HSE06 gives the (100) face of Nb6 Rh1 W1 (I4/mmm, tetragonal) (11.4 Å thick film) a workfunction of 4.40 eV.
optB88-vdW predicts that a neutral V_Sn center (5-fold site) in Ga1 Pd4 Sn3 Y2 (P-4m2, tetragonal) (30-atom simulation cell) has a density of states within about 0.4 eV of the Fermi energy of 0.554 states/eV per atom.
HSE06 predicts that a Co_Ni center in Ir2 Ni1 Zr1 (P4/mmm, tetragonal) (site fraction 1/8) (remark: doubtful: it includes the strain energy of another functional's geometry) has a substitutional energy of 0.60 eV.
MACE-MPA-0 (machine-learned potential) predicts that the (010) surface of Ru3NiAl6 (Amm2) (4.3 Å film) has a surface energy σ of 1.68 J m-2.
PBEsol predicts that a neutral V_In center in Bi3 In1 Te4 (I4/mmm, tetragonal) (40-atom simulation cell) (remark: doubtful) has a density of states within about 0.4 eV of the Fermi energy of 0.492 states/eV per atom.
r²SCAN predicts that Br6 Tl2 Zr1 (C2/m, monoclinic) has an average volume per atom of 33.4 Å³ per atom.
PET-OMAD-S (machine-learned potential) predicts that Al4 Mo1 Ru1 (Cmmm, orthorhombic) has a Hill-averaged shear modulus GH of 57.29 GPa, an E_VRH of 152.4 GPa, a ν_VRH of 0.330, a polycrystalline longitudinal sound velocity of 6.194 km s⁻¹, a polycrystalline transverse sound velocity of 3.121 km s⁻¹ and an elastic Debye temperature θD of 428.7 K.
sX-LDA gives Br3 In1 Zn1 (P1, triclinic) a calculated widest band gap in the vicinity of the Fermi level of 3.059 eV and a calculated E_gap (HOMO-LUMO) of 3.059 eV.
PBEsol gives a (001) film of CsLiPbSe2 (about 10 Å thick (on the ordered crystal's own axes)) an ionization potential (IP) of 3.79 eV.
HSE06 predicts that ordered Ge0.5Sn0.5Se0.75Te0.25 (Amm2, orthorhombic) (remark: doubtful: it includes the strain energy of another functional's geometry) has an enthalpy of formation of -0.19 eV per atom.
PBEsol predicts that Sr3CaAu2Zn6 (Pm) has an enthalpy of formation of -0.38 eV per atom.
rev-vdW-DF2 predicts that the (110) face of MnP-type palladium monosilicide (Pnma, orthorhombic) (8.7 Å thick film) (remark: doubtful: it includes the strain energy of another functional's geometry) has a surface energy σ of 1.62 J m-2.